First-principles data

crystal; symmetry; method; result
Cs₂BaSn₂Se₄; C2/m; r2SCAN+rVV10; "electron mass (along b) 0.16 m_e; electron mass (normal to the ab plane) 0.53 m_e; electron mass (along a) 2.4 m_e"
SrEuZrTiO₆; F4̄3m; r²SCAN; "absorption of a small sphere in water (400 to 700 nm) 0.92 μm²/μm³; absorption of a small sphere in water (700 to 1350 nm) 3.0 μm²/μm³"